Formula, System, Theory, Remark, Electron affinity [eV]
Sn3Se5S, sheet, HSE06@PBE, doubtful, 4.95